DFT results

compound, symmetry, system, functional, remark, result, experiment
Ga₃AlPAs₃(010) slab, "Cm, no. 8", slab thickness = 7.9 Å, GGA-PBEsol, -, calculated band gap 1.0 eV, -
silver bismuth sulfide(112̄0) slab, "R3̄m, no. 166", slab thickness = 8.0 Å, HSE06@PBE, -, electron affinity 3.7 eV, -
rock-salt lead selenide(110) slab, "Fm3̄m, no. 225", slab thickness = 8.8 Å, HSE, -, electron affinity 3.4 eV, PbSe (Fm-3m): electron affinity 4.2 eV
tetragonal hafnium oxide(100) slab, -, slab thickness = 9.0 Å, GGA-PBEsol, doubtful: it includes the strain energy of another functional's geometry, surface energy 1.6 J/m², -
Cu3Au-type Pt₃Cd(111) slab, -, slab thickness = 9.2 Å, vdW-DF-C09, -, density of states within about 0.2 eV of the Fermi level 1.057 states/eV per atom, -
molybdenum disulfide, -, "tungsten-on-molybdenum substitution (W_Mo) in a sheet, 1 in every 12 substituted", HSE06@PBE, -, ionization energy 6.1 eV, -
beta-BaZn2As2, I4/mmm, "(101) surface, 3.9 Å film", r2SCAN+D3(BJ), -, electron affinity 3.3 eV, -
PdNiGe2, Pmm2, -, PET-OMat-S (machine-learned potential), -, shear modulus (Hill average) 36.84 GPa; Young's modulus (Hill average) 100.4 GPa; elastic constant C11 132.5 GPa; elastic constant C12 116.0 GPa; elastic constant C13 101.2 GPa; elastic constant C33 210.8 GPa, -
gallium arsenide, "Cmc2₁, no. 36", "germanium-on-gallium substitution (Ge_Ga), (101̄0)-oriented, in-plane biaxial strain of +1%, 1 of 16 sites doped", GGA-PBEsol, -, calculated gap between filled and empty levels 0.000 eV, -
Co₂NiSi₆ (cobalt nickel silicide), "P3̄m1, no. 164", "(112̄0)-oriented surface, slab thickness = 7.5 Å", PET-OMat-S (machine-learned potential), -, surface energy 1.5 J/m², -
GeSiO4, Pmn21, -, LDA, -, volume 8 Å³ per atom, -
W2Mo2S5Te3, Cm, -, PET-OMat-S+D3(BJ) (machine-learned potential), -, volume 21 Å³ per atom, -
FeB-type titanium monosilicide(001) slab, -, slab thickness = 10.0 Å, rev-vdW-DF2, -, work function 4.1 eV, -
K₂Au₂GeSe₄(010) slab, "Fddd, no. 70", slab thickness = 10.5 Å, LDA, doubtful: it includes the strain energy of another functional's geometry, surface energy 0.3 J/m², -
WMo₃Te₂S₆, "Pm, no. 6", -, PW91, doubtful: it includes the strain energy of another functional's geometry, energy of mixing from WMo3Te8 and WMo3S8 in the Pmm2 structure 18.39 meV/atom, -
InAlS₃ (indium aluminum sulfide), "Cm, no. 8", -, PBE+D3(BJ), -, mean spacing of the layers 8.918 Å, -
Ta4NbVN6, P3, -, BLYP, -, volume 12 Å³ per atom, -
magnesium tantalate(010) slab, "Pmn2₁, no. 31", slab thickness = 11.0 Å, GGA-PBEsol, -, mean distance to the nearest neighbour 1.897 Å; distance between the film's outermost nuclei 9.843 Å; shortest distance between two atoms 1.798 Å, -
TaWMoS6, P3m1, "Te substituting for S (site 4 of 6), 1 in 24", LDA, -, density of states within about 0.4 eV of the Fermi level 0.247 states/eV per atom, -
SnPb₂Se₂Te, "C2/m, no. 12", "antimony-on-tin substitution (Sb_Sn), 1 in every 5 substituted", GGA-PBE, -, calculated gap between filled and empty levels 0.000 eV, -
Nb₂N₃ (niobium nitride), "P3̄m1, no. 164", "(101̄0)-oriented surface, slab thickness = 5.2 Å", GGA-PBEsol, -, surface energy 2.2 J/m², -
AlGa₅P₃As₃, "Cm, no. 8", -, GGA-PBEsol, -, Vickers hardness (empirical estimate) 7.074 GPa; longitudinal speed of sound in a polycrystal 5.577 km/s; transverse speed of sound in a polycrystal 3.232 km/s; elastic Debye temperature 384.7 K, -
Si₂CGe(100) slab, "Pmn2₁, no. 31", slab thickness = 9.9 Å, PBE+D3(BJ), doubtful: it includes the strain energy of another functional's geometry, surface energy 0.8 J/m², -
orthorhombic chromium monoboride, -, "oxygen-on-boron substitution (O_B), 1 in every 12 substituted", GGA-PBEsol, -, substitution energy 0.7 eV, -
hexagonal diamond silicon(112̄0) slab, "P6₃/mmc, no. 194", 5.7 Å layer with hydrogen surface passivation, GGA-PBEsol, -, electron affinity 3.1 eV, -
Au-Cu-Sn compound AuCuSn₂, "P3̄m1, no. 164", "(112̄0)-oriented surface, slab thickness = 4.2 Å", GGA-PBEsol, -, work function 4.5 eV, -
Al8P3As2Sb3, P3m1, "neutral As-on-Sb antisite (site 1 of 3), 48-atom cell", GGA-PBE, -, mean outward shift of the defect site's first shell of neighbours -0.149 Å; largest shift of a host atom 0.156 Å, -
Mg3ZnS2O2, Cmmm, -, SevenNet-0 (machine-learned potential), -, bulk modulus 99 GPa, -
gallium selenide, -, "arsenic-on-selenium substitution (As_Se) in a sheet, with 12.5% arsenic", GGA-PBE, -, net spin moment of the cell 0.999 μB; largest spin moment on one atom 0.145 μB, -
Si5C3Ge2, I-4m2, "In substituting for Si (site 3 of 3), 10% In", r²SCAN, -, density of states within about 0.4 eV of the Fermi level 0.131 states/eV per atom, -
TaVSe₈ (tantalum vanadium selenide), "P422, no. 89", -, PET-OMat-S (machine-learned potential), -, formation energy -0.4 eV per atom, -
Ge₉SnSi₂, "Cm, no. 8", -, LDA, -, mean distance from Si to its 4 nearest neighbours 2.387 Å; mean distance from Sn to its 4 nearest neighbours 2.586 Å, -